Computed values

Within DFT (PBEsol), NbRbK₂O₄ (I-4, tetragonal) (remark: doubtful) is found to have a harmonic mean of the directional hole effective masses of 4.011 m₀.
Pb₄SnSe₄Te (R3m, rhombohedral) was studied in r2SCAN meta-GGA (remark: doubtful), where its harmonic mean of the directional hole effective masses equals 0.108 m₀.
Ba2In2O5 (C2/m) was studied in AM05 (remark: doubtful), where its harmonic mean of the directional hole effective masses equals 1.429 m₀.
InAgCsFrCl₆ (F-43m, cubic) was studied in DFT (PBEsol) (remark: doubtful), where its harmonic mean of the directional hole effective masses equals 0.626 m₀.
ordered Mg₀.₁₂₅Cd₀.₂₅Zn₀.₆₂₅Te (P3m1, trigonal) was studied in AK13, where its harmonic mean of the directional hole effective masses equals 0.491 m₀.
Mg₆SeTe₅ (R3, rhombohedral) was studied in vdW-DF3-opt2, where its harmonic mean of the directional hole effective masses equals 0.483 m₀.
Cd₂Cs₂SSe₂ (C2/m, monoclinic) was studied in mBEEF (remark: doubtful), where its harmonic mean of the directional hole effective masses equals 0.946 m₀.
Within r²SCAN+D4, Cd2MgHg2ZnS6 (Cm) is found to have a harmonic mean of the directional hole effective masses of 0.417 m₀ and an energy relative to the composition-weighted average of Cd₂Hg₃ZnS₆ and Cd₂Mg₃ZnS₆ in their Cm forms of 0.584 meV/atom.